[RPBE//r2SCAN+rVV10] clean Ga-adatom GaN(0001)-(2×2) surface, neutral Ge atom on Ga's site, surface supercell of 1.05 nm² (remark: r2SCAN+rVV10 missed its lab check; its electronic state is in doubt; the polar slab has an unscreened field): segregation energy from the fifth atomic layer to the top atomic layer (a site that bears an adatom) (negative if favourable) = -1.07 eV